DFT results

amorphous SiO₂ surface with 4.1 OH nm⁻², etch step (*O)2SiF2 + HF(g) → (*O)SiF3 + *OH (HF breaking the Si-O back bond, with a neighbouring group of the surface as the proton's relay), at a site where one Si atom starts bonded to F at 1.58, F at 1.58, O at 1.59, O at 1.61 Å, 1.45 nm² cell / rev-vdW-DF2//r²SCAN+rVV10 (remark: r2SCAN+rVV10 missed its lab check on barriers; one patch of a glass that a learned potential made; one site of one small amorphous model; the surface is metastable, as it has a lower form) / reverse barrier 2.04 eV
GaN (wurtzite), Be content 8.33% and Hf content 8.33% of cation sites, stress-free, one quasi-random Ga40Be4Hf4N48 cell / DFT-LDA (remark: not checked against measurements) / electromechanical coupling kt² 2.6 %